Computed values

Pb2MgWO6 in Fm-3m; MPB, on r2SCAN with the gap of HSE06; minimum center-to-center spacing of two waveguides at a wavelength of 450 nm 491 nm
tetragonal SrSnO3 in I4/mcm; MPB, on r2SCAN with the gap of HSE06; minimum center-to-center spacing of two waveguides at a wavelength of 450 nm 880 nm
InGa2AlO6 in Pna2_1; MPB, on r2SCAN with the gap of HSE06; minimum center-to-center spacing of two waveguides at a wavelength of 450 nm 963 nm
Sn3(PO4)F3 in R3; MPB, on r2SCAN with the gap of HSE06; minimum center-to-center spacing of two waveguides at a wavelength of 450 nm 1010 nm
Mg2InTaO6 in R3; MPB, on r2SCAN+rVV10 with the gap of HSE06; minimum center-to-center spacing of two waveguides at a wavelength of 450 nm 845 nm